[hybrid DFT (HSE06)] an O vacancy with added H near the interface of SiO2 on Si(001), 0.5 Å into the amorphous SiO2 from interface 1 (remark: one site in one model; the passivant doesn't stay bonded at the defect; its rebonding leaves an atom further out short of a bond): net magnetic moment (spin only) in charge state +2 = 1 μ_B, shortest bond length of the H atom, to O, charge state +2 = 0.989 Å, IAO charge on the hydrogen atom (q = +2) = 0.42 e, max. Hirshfeld spin per atom (Si, q = +2) = 0.57 μ_B
[hybrid DFT (HSE06)] Ga vacancy decorated with 3 H near the a-SiO₂/a-InGaZnO₄ heterointerface, 2.6 Å into the a-InGaZnO₄ from interface 1 (remark: one site in one model; the passivant doesn't stay bonded at the defect): net magnetic moment (spin only) in charge state +6 = 2 μ_B, max. Hirshfeld spin per atom (O, q = +6) = 0.83 μ_B
[hybrid DFT (HSE06)] near-interface H-decorated B_C defect in the polar-face SiO₂/4H-SiC stack, distance from interface 1 6.4 Å, within 4H-SiC, (0001) Si-face in contact with SiO₂ (remark: one site in one model): net magnetic moment (spin only) in charge state -1 = 1 μ_B, max. Hirshfeld spin per atom (Si, q = -1) = 0.08 μ_B